First-principles data

At the r2SCAN + harmonic transition-state theory level, an O₂Si≡Si• centre near the SiO2/Si(001) interface, model 2 (0.9 Å into the amorphous SiO2 from interface 1, total charge -1, reaction: Si-H + H in a bond of the channel → bare Si + H2) (remark: one path at one site in one model; the bonds that change differ from those named; an end point may not be fully relaxed; only H's modes are counted; no tunnelling; the same calculation in HSE06 missed its lab check) shows a k_H/k_D for the forward reaction at 125 °C of 2.5, a k_H/k_D for the forward reaction at 400 °C of 1.8, a deuterium kinetic isotope effect (k_H/k_D) for the backward reaction at 125 °C of 3.1 and a deuterium kinetic isotope effect (k_H/k_D) for the backward reaction at 400 °C of 2.3.